Simulation summary

crystal & space group & functional & equilibrium volume predicted by a machine-learned interatomic potential [A^3/atom] & formation energy ΔE$_f$ predicted by a machine-learned interatomic potential (MLIP) for its own relaxed structure [eV atom⁻¹] & E$_{hull}$ (ML potential only, no DFT relaxation) [meV atom⁻¹] \\
\hline
La$_2$Au$_2$ZnGe & Pmc2$_1$, no. 26 & a learned potential, which relaxed it where DFT didn't & 22.55 & -0.767 & 20 \\
LiSc2NiSi2 & P-62m & the learned potential PET-OMATPES, at its own relaxed structure and not DFT's & 15.92 & -0.717 & 37 \\